According to r²SCAN on HSE06 geometries, the cadmium-cadmium pair (Cd_Ga–Cd_Ga) in wurtzite GaN (charge +1, spin 3/2, about C1 symmetry, nucleus: N with 2 Ga at 1.90 to 1.91 Å and 2 Cd at 2.14 to 2.17 Å, with the most spin) has an e²Qq/h (¹⁴N) of 1.97 MHz and a Voronoi spin population of the atom of 0.518 electrons.